Computed values

1. Al4La (I4/mmm, tetragonal): r2SCAN+rVV10 bulk modulus 74 GPa
2. Mo2HfO8 (P-31c, trigonal): r2SCAN+rVV10 E_f -2.56 eV atom⁻¹
3. Pb2Ti3O8 (C2/m): r2SCAN+rVV10 depth of the electron polaron state below the conduction band minimum 0.97 eV, stabilization energy due to electron self-trapping 0.34 eV
4. Sr2CdBi2 (Cmc21): HSE06 (remark: without spin-orbit coupling) calculated energy band gap 0.47 eV